Task: estimate the PET-OMat-S (machine-learned potential) result for TiSi3Ge4 in Pm.
Answer: softest optical mode frequency at q = 0 (negative if unstable) 55.84 cm-1

Q: What does SOGGA11 give for Ti₃NbIn₂ in No. 123 (pressure: 10 GPa)?
A: The softest optical mode frequency at q = 0 (negative if unstable) is 93.51 cm-1.

Task: estimate the PET-OMat-S (machine-learned potential) result for ScAgSiSn in No. 47.
Answer: softest optical mode frequency at q = 0 (negative if unstable) 38.93 cm-1

Q: What does PET-OMat-S (machine-learned potential) give for SrZr2Pt2 in I4/mmm?
A: The softest optical mode frequency at q = 0 (negative if unstable) is 94.07 cm-1.